* clean Mo(110) surface, band of the C-H stretch of CH3 bonded to N (the higher in wavenumber of 2 such; 2 modes per cell) at the reacting site before the step NMe2* + H* → HNMe2 (earlier: HNMe2 dissociates at a bond to H), 1.1 nm² cell: DFT (PBEsol) (remark: not checked against measurements) integrated IR absorption intensity per cell, polarised along the surface normal 49 km/mol
* gaseous Nb(SiH3)2Cp(CO)3: ωB97X-D3(BJ) electric dipole magnitude 4.84 D
* Si on Hf's site near the interface of monoclinic HfO2(001) on amorphous SiO2, 0.4 Å into the monoclinic HfO2 from interface 2, at a site bonded to 7 O: TASK (remark: one site in one model; shallow levels aren't counted; includes a wider rearrangement of the stack) most stable charge state for E_F at the valence band maximum of monoclinic HfO2 2 e, stable q for E_F = CBM of monoclinic HfO2 -2 e
* Cu (space group Fm-3m, no. 225), ordered alloy with Ru on 1 of 16 Cu sites, neutral Cu15Ru cell of symmetry Im-3m, in tension along [110], other stresses relaxed: r2SCAN meta-GGA (remark: run without spin, though a magnetic state lies lower at the highest stress) lateral strain normal to both the tensile axis and [001] at 1% elongation 0.2 %, lateral strain normal to both the tensile axis and [001] at 2.5% elongation 0.5 %, lateral strain normal to both the tensile axis and [001] at 5% elongation 1.1 %, lateral strain normal to both the tensile axis and [001] at 6.2% elongation 1.6 %, lateral strain normal to both the tensile axis and [001] at 6.8% elongation 1.9 %, lateral strain normal to both the tensile axis and [001] at 7.5% elongation 2.2 %
* TiSi2O6 (amorphous), one Xe atom, at one cell's bottleneck, in a ring of 4 Ti, 4 Si and 8 O atoms, centred 1.75 Å from the nearest atom of the undisturbed glass, closest contact Xe to O 2.91 Å: r2SCAN+rVV10 (remark: a learned potential made the glass; bonds of the glass change) jump length across the barrier 5.7 Å, net displacement of the most displaced host atom in the barrier-crossing event 0.9 Å, E_m of that single hop from its higher-energy site (coarser settings) 1.20 eV, diffusion barrier of that individual hop from its more stable site, with coarser settings 2.13 eV
* an extra Y atom in amorphous W4N, relaxed from the largest voids, mean over sites: r2SCAN meta-GGA (remark: not checked against measurements; a learned potential made the glass) solution energy relative to bulk Y 0.62 eV
* amorphous oxide of In and Ga in the atomic ratio 1:1, Ga atom (bonded to 5 O; 2.06 Å from the defect) at an O vacancy (charge +2; the missing O was bonded to 1 In and 2 Ga; nearest metals Ga at 2.1 Å, In at 2.3 Å, Ga at 2.4 Å, Ga at 3.0 Å and In at 3.5 Å): r2SCAN meta-GGA (remark: not checked against measurements; a learned potential made the glass; without the cell's charged background, about 0.2 eV higher per unit of positive charge; with the core hole its sign may differ) initial-state Ga 1s core-level binding energy shift relative to the Ga average in the defect-free film 0.17 eV, initial-state chemical shift of the Ga 1s XPS binding energy from the same atom's defect-free value 0.19 eV
* β-N4Si3, Hf(Si)–C(Si) complex, charge +1, spin 1/2, about C1 symmetry, nucleus: Si with 4 N at 1.73 to 1.74 Å, 1.73 Å from the atom with the most spin: PBEsol on HSE06 geometries ∫(ρ↑ − ρ↓) dV over the atom's Voronoi cell 0.010 electrons
* HF-mediated cleavage, with H3PO4, of the Si–O bond in the SiO_xN_y cluster Si(NH2)2(OH)–OSiH3 in aqueous solution, 3 further explicit waters, etchant at 1 mol/L, its parts already together, associative path: PBE0-D3(BJ)/SMD//B3LYP-D4 (remark: this method missed its lab check; probably overstates the barrier, as another protonated group would leave first) ΔG‡ at 25 °C (maximum rise in G from the reactants or any prior on- or off-path minimum) 64.6 kJ mol⁻¹, log10 k (Eyring, per bond, k in s⁻¹, 25 °C, 1 M preassociated etchant) 1.5
* aqueous cleavage of the Si-P bond of SiF3-PH2 (a cluster model of phosphorus-doped silicon) by F⁻, 3 further explicit waters, etchant at 1 mol/L, associative path: ωB97M-V/C-PCM//B3LYP-D4 (remark: this method missed its lab check) reactant-complex free energy at 25 °C, referenced to the free reactants 43.2 kJ mol⁻¹, relative Gibbs energy of intermediate 1 (adduct, 25 °C, separated reactants = 0) -28.6 kJ mol⁻¹, Gibbs energy at 25 °C of the second transition state, where the silicon–oxygen bond forms, referenced to infinitely separated reactants -15.2 kJ mol⁻¹, Gibbs energy ΔG of the 2nd intermediate (addition complex) relative to the infinitely separated reactants at 25 °C -19.8 kJ mol⁻¹, free energy of TS3 with respect to the isolated reactants at 25 °C for Si–P bond cleavage with 3 hydrogen transfers 31.4 kJ mol⁻¹, free energy of the product complex with respect to the isolated reactants at 25 °C -117.0 kJ mol⁻¹
* amorphous oxide of In and Ga in the atomic ratio 1:2, In atom (bonded to 5 O at 2.06 to 2.29 Å), defect-free, quenched sample 5: r2SCAN with semicore states (remark: such values missed their lab check, which had only other elements; a learned potential made the glass) ¹¹⁵In NQCC (C_Q) -261 MHz
* hydroxylated α-Al2O3(0001), with 15.3 bridging OH per nm², band of the Si-O stretch of O bonded to two Al and Si (one mode per cell) at the reacting site after the step O-H* + SiPh(OMe)3 → O-SiPh(OMe)2* + MeOH, 1.4 nm² cell: rev-vdW-DF2 (remark: the product may have lower forms) avg. bond length (stretching bonds) 1.625 Å
* Si_Zn-doped Zn2SnO4 (P4122) at 6.25% site fraction, 1.5×10²¹ Si/cm³, periodic array of neutral dopants, site beside 4 O, at the undoped r2SCAN lattice, site symmetry 2, no spin-orbit coupling: r2SCAN meta-GGA (remark: the same calculation in HSE06 missed its lab check; another form is close in energy, and other methods may prefer it) Fermi level with the valence band maximum set to zero 3.745 eV, blue shift of the absorption edge 1.739 eV, electron conductivity effective mass 0.618 m0, unscreened plasma energy ħω_p 2.62 eV
* hydroxylated monoclinic HfO2(-111) surface (2.3 terminal OH/nm², 2.3 bridging OH/nm²), Cl atom (bonded to Nb, and to Hf of the surface; Cl-Nb 2.58 Å, Cl-surface Hf 2.81 Å) of intact adsorbed NbCl5, coverage 0.76 per nm²: r2SCAN ΔSCF on r2SCAN+rVV10 geometries (remark: not checked against measurements; a bond of the surface opens) Cl 2p3/2 core-level shift vs. the mean of the 5 Cl atoms bonded to Nb in gas-phase NbCl5 -2.15 eV, initial-state contribution to the Cl 2p3/2 core-level shift relative to Cl bonded to Nb in gaseous NbCl5, a mean over 5 such atoms -1.15 eV, screening contribution to the Cl 2p3/2 CLS with respect to Cl bonded to Nb in NbCl5(g), averaged over 5 such reference atoms -1.00 eV
* aqueous-phase reaction in which the HO2⁻ anion oxidizes the Si-H bond of a SiH(SiH3)2-H cluster used to model silicon, 4 further explicit waters, etchant at 1 mol/L, multistep oxidation: ωB97M-V/C-PCM//B3LYP-D4 (remark: this method missed its lab check) Gibbs energy of activation at 25 °C taken as the largest increase from the reactants or any preceding minimum 76.6 kJ mol⁻¹, log10 of the pseudo-first-order Eyring rate constant per bond in s⁻¹ at 25 °C and 1 mol/L etchant -0.6
* the reaction Rh(acac)(cod)* → Rh(cod)* + acac* on Rh(211) precovered with 11.2 B per nm², 1.78 nm² cell, acac: acetylacetonate, cod: 1,5-cyclooctadiene: r2SCAN+rVV10//rev-vdW-DF2 (remark: the same calculation in rev-vdW-DF2 missed its lab check on clean surfaces' barriers; the clean surface was searched harder than the layer; the slab's lower magnetic state isn't used; it binds differently on the clean surface) transition-state destabilisation relative to the clean surface, both energies referenced to the gas (positive = less stable) 0.89 eV
* gas-phase dissociative electron attachment e⁻ + Co(CO)2(NO)(SMe2) → Co(CO)2(SMe2)⁻ + NO: ωB97M-V//ωB97X-D3(BJ) (remark: not checked against measurements; the double hybrid and the other functionals disagree; spin-contaminated) thermodynamic threshold (T = 0 K) 1.12 eV
* monoclinic O2Zr, V(O)–Nb(Zr) complex, charge -2, spin 1/2, on the O site with 4 Zr at a mean 2.21 Å, about C1 symmetry, nucleus: Zr with 6 O at 2.08 to 2.26 Å, 3.2 Å from the atom with the most spin: PBEsol on HSE06 geometries (remark: hardly checked against measurements for such a metal; the isotropic part is numerically unsure by about 3 MHz; the isotropic part lacks core polarization) isotropic ⁹¹Zr HFCC 10.5 MHz
* formation of Sn(N(CH3)2)3(SiH3) and SiH3N(CH3)2 from Sn(N(CH3)2)4 and Si2H6 in the gas phase: PW6B95-D3(BJ)//ωB97X-D3(BJ) (remark: not checked against measurements) Δ‡H at 298 K (singlet PES, referenced to separated reactants) 61.2 kJ mol⁻¹
* amorphous oxide of In and Zn in the atomic ratio 2:1, Zn atom (bonded to 4 O; 3.10 Å from the defect) at two interstitial H from a split H2 (charge 0; as one H on metal and a hydroxyl; the metals nearest to either H are Zn at 1.6 Å, Zn at 1.7 Å, In at 2.6 Å, Zn at 2.6 Å and In at 2.6 Å): r2SCAN meta-GGA (remark: such values missed their lab check; a learned potential made the glass; the sign means little, as η is near 1) ⁶⁷Zn quadrupole coupling C_Q (eQV_zz/h) -10.4 MHz, asymmetry parameter η of the electric field gradient tensor 0.92
* CNb (space group Fm-3m, no. 225), vacancy-assisted Na migration, on Nb's site, paired with a vacancy of Nb: r2SCAN meta-GGA (remark: not checked against measurements) binding energy of the solute–vacancy pair (positive values mean binding) -0.12 eV
* BiSbTe3 (space group P2/m, no. 10), Pt(i), an ordered alloy: r2SCAN+rVV10 d_min(Pt–Sb), q = 0 2.55 Å
* decomposition of CH3CH2I* into C2H5* and I* over Ru(0001) with MeCp preadsorbed at 1.9 × 10¹⁴ cm⁻², 1.59 nm² cell: rev-vdW-DF2 (remark: this method missed its lab check on clean surfaces' barriers; any barrier to entering the layer is left out; further bonds break past the saddle) transition-state energy referenced to the vapour-phase reactant -1.10 eV
* one H atom on free-standing graphene with a divacancy rebuilt as three pentagons and three heptagons, where it lands: r2SCAN+rVV10 vertical distance from the central plane of the sheet 1.29 Å, Bader charge on H 0.10 e, μ_H (PAW sphere) 0.00 Bohr magnetons, shortest distance between the guest H and the C atoms of the sheet 1.11 Å, maximum displacement of the membrane atoms 0.32 Å, magnetic moment from the integrated net spin density 0.00 Bohr magnetons